| Formula | Symmetry | Functional | Remark | Average electron effective mass [m_e] |
|---|---|---|---|---|
| Bi2MgO6 | #12 | HLE16 | - | 0.45 |
| CsNa2RbTe4Ti | #3 | v2-sregTM | doubtful | 4.88 |
| Be2HgSe4Zn | #82 | mTASK | - | 0.26 |
| Sr2PbO4 | Cmce | LAK | - | 0.54 |
| Cl2PoTe | #12 | r²SCAN+D3(BJ)-ATM | doubtful | 0.22 |
| As2Ba2Sr | #164 | HSE06 | - | 0.41 |
| RbVN2 | Fd-3m | SCAN | - | 0.25 |
| F6NiPb2 | #147 | rVV10 | doubtful | 2.40 |
| CdZn3GeO6 | R3m | r2SCAN | doubtful: the gap is so narrow that the bands may be inverted | 0.11 |
| LaLiSTe | #156 | LDA (VWN) | - | 0.97 |
| O4ScTa | #119 | OFR2 | - | 0.49 |
| Au3Bi2H3La3Sb | #146 | PBEsol+D3(BJ) | - | 0.81 |
| InGa5Te3Se3 | Cm | r²SCAN+D3(BJ) | - | 0.27 |
| Ca5SeS3Te | Cm | r²SCAN+D4 | doubtful | 0.41 |
| Mg2S5Te2Zn5 | #160 | PBEsol | doubtful: the gap is so narrow that the bands may be inverted | 0.15 |
| AsITe | #156 | r²SCAN+D3(BJ) | doubtful | 0.89 |
| AlGa3SeTe5 | #8 | PBEsol | - | 0.15 |
| AtBrHf2N2 | #15 | rVV10 | - | 0.46 |
| AlMgRhTi | #216 | LDA (VWN) | - | 1.28 |
| Mo2S3Te | Pm | optPBE-vdW | - | 0.75 |
| Cd4MgS2Se3 | #160 | PBEsol | - | 0.10 |
| BaCd3O8Sn2 | #6 | r²SCAN+D3(BJ) | - | 0.24 |
| Br4KPdRb | #47 | rSCAN | - | 0.87 |
| GeO8SiSn2 | #12 | AM05 | - | 0.23 |
| Mg4Zn3O7 | I4/mmm | AM05 | - | 0.34 |
| AlF4Ga2InO4 | #38 | LDA | - | 0.32 |
| Li6Po2Te | #71 | PBEsol | doubtful | 0.34 |
| Br2ClNa3 | #63 | PBEsol | - | 0.33 |
| SSe3Tl3V | #160 | r2SCAN | doubtful | 1.42 |
| CsNbS2 | P-6m2 | MGGAC | doubtful | 0.83 |
| GeMg4O8Zn2 | #139 | r²SCAN+D3(BJ)-ATM | - | 0.31 |
| C2InO6Rb | #148 | r2SCAN | - | 0.85 |